cubic potassium chlorostannate in Fm3̄m, no. 225
functional: PBEsol
εs: 14.0